Computed values

At the derived from r2SCAN and from harmonic phonons (PBEsol) level, ZrNi2Zn (space group Fm-3m) shows a harmonic heat capacity at 298 K by PBEsol, per volume of 2.85 MJ/(m³·K).